Within DFT (r2SCAN), cubic BN (F-43m) with Si on 1.56% of the N sites (1.3×10²¹ cm⁻³) (periodic array of neutral dopants, at the undoped r2SCAN lattice, site symmetry 3m, no spin-orbit coupling) (remark: not checked against measurements; another form is close in energy, and other methods may prefer it) is found to have a magnetic moment per dopant of 1 μB, a magnetic moment on Si of 0.21 μB and a magnetic moment on Si's neighbors of 0.29 μB. an extra B atom in amorphous TaN (in one cell, at the highest saddle of the easiest endless path, with nearby atoms N 2.02, N 2.09, Ta 2.14, Ta 2.20, Ta 2.21, Ta 2.36, Ta 2.43 Å away, without zero-point energy) was studied in PBEsol on rescaled r2SCAN geometries (remark: not checked against measurements; a most stable site has a host atom moved to another place, and a lower one may have been missed; for H in metallic glasses such barriers are mostly above the measured ones; a learned potential made the glass), where its activation energy of diffusion equals 2.95 eV. Within rev-vdW-DF2, the saddle-point configuration for an inward C hop at the (Si,Ti)-terminated Ti$_5$Si$_3$(0001) surface (C at 2.1 at./nm², between its strongest binding sites 0 to 2.15 Å and 2.15 to 4.3 Å under the surface) is found to have a largest displacement of a host atom of 0.55 Å and a strain energy of the host lattice of 1.30 eV. A Si atom (bonded to 4 O at 1.61 to 1.63 Å; bonded to the added O; 5.7 Å into the amorphous SiO2 from the other interface) at a Si dangling bond (backed by three O) with added OH (charge 0; 5.4 Å into the amorphous SiO2 from the interface) in a stack of N-incorporated SiO$_2$ on Si(001) was studied in r2SCAN ΔSCF on HSE06 geometries (remark: atoms' shifts narrowly missed their lab check; one small model of the interface; the frozen core made Si's shifts 12% too large in test molecules; includes this model's interface dipole), where its core-level Si 2p binding-energy shift (relative to the mean line inside the Si without the defect) equals 4.01 eV. Cu at the Al position in ordered AlSb$_{0.5}$As$_{0.5}$ (P$\bar{4}$m2) (ordered phase of the alloy) was studied in r2SCAN+rVV10, where its distance from the Cu atom to its nearest neighbour, As (charge -1) equals 2.40 Å, its displacement of the Cu atom from the lattice site (charge -1) equals 0.10 Å, its distance from the Cu atom to its nearest neighbour, As (charge -2) equals 2.40 Å and its displacement of the Cu atom from the lattice site (charge -2) equals 0.07 Å. Hf_Al defect near the interface between amorphous HfO$_2$ and the amorphous Al$_2$O$_3$ beneath it (0.4 Å into the amorphous Al2O3 from interface 1, at a site bonded to 5 O, Fermi level at the VBM of amorphous HfO2, against hcp Hf and fcc Al) was studied in DFT (r2SCAN) (remark: one site in one model; not converged with the cell's size; not checked against measurements), where its formation energy (charge +1) equals -2.56 eV, its formation energy (charge 0) equals 1.08 eV and its formation energy (charge -1) equals 4.83 eV. A Zn atom (bonded to 3 O; to 4 O without the defect; 2.22 Å from the defect) at an O vacancy holding one H (charge +1; as H on metal; the missing O was bonded to 1 Ga and 2 Zn; nearest metals Ga at 1.7 Å, Zn at 2.0 Å, Zn at 2.2 Å, Zn at 2.9 Å and Zn at 3.8 Å) in amorphous Ga-Zn oxide (Ga:Zn = 1:1) was studied in LAK on r2SCAN geometries (remark: such values missed their lab check; a learned potential made the glass), where its quadrupole coupling C_Q of ⁶⁷Zn equals 46.9 MHz. Within PBE0-D3(BJ) on r2SCAN+rVV10 geometries, the reaction Sr-O + H2 → Sr-H + H-O of one molecule with one Sr-O bond in amorphous phase of SrTiO$_3$ (at a representative 2.59 Å Sr–O bond, with the attacked Sr coordinated by 7 O, and the leaving O by 1 Ti and 3 Sr at 89°, 97° and 110° to that bond) (remark: a learned potential made the glass; reducing the cations instead may be far more favourable; the attacked bond doesn't fully break) is found to have a theoretical gap of the cell at Γ (at the transition state) of 4.69 eV and a theoretical gap of the cell at Γ (in the product) of 4.78 eV.